Within ωB97M-V/SMD//B3LYP-D4 with no outer waters, aqueous [Ge(C6H4O2)2(OH)(H2O)]⁻ (octahedral, singlet, ligand bound by 4 phenolic O; ligand, in any protonation state: catecholate) is found to have a Ge charge in Knizia's intrinsic atomic orbital scheme of 1.67 e, a mean intrinsic atomic orbital charge per catecholate ligand of -1.17 e, a hydroxo ligand charge q(OH) from IAO population analysis of -0.52 e, an intrinsic atomic orbital (IAO) charge of the aqua ligand of 0.19 e and a q$_{IAO}$(most positive H) of 0.437 e.
Within ωB97M-V/SMD//B3LYP-D4 with no outer waters, [Ge(C$_{2}$H$_{3}$NO$_{2}$)(OH)$_{3}$]- in aqueous media (trigonal bipyramidal, singlet, ligand bound by 1 O on N and 1 carbonyl O; ligand, in any protonation state: acetohydroxamate) is found to have a Ge charge in Knizia's intrinsic atomic orbital scheme of 1.67 e, an intrinsic atomic orbital charge on the acetohydroxamate ligand of -1.14 e, a mean IAO fragment charge per hydroxido ligand of -0.51 e and a q$_{IAO}$(most positive H) of 0.402 e.
Within ωB97M-V/SMD//B3LYP-D4 with no outer waters, [Ge(C$_{2}$O$_{4}$)$_{2}$(OH)(H$_{2}$O)]- in aqueous media (octahedral, singlet, ligand bound by 4 carboxyl O; ligand, in any protonation state: oxalate) is found to have a Ge charge in Knizia's intrinsic atomic orbital scheme of 1.73 e, a mean intrinsic atomic orbital charge per oxalate ligand of -1.26 e, a hydroxo ligand charge q(OH) from IAO population analysis of -0.48 e, an intrinsic atomic orbital (IAO) charge of the aqua ligand of 0.26 e and a q$_{IAO}$(most positive H) of 0.457 e.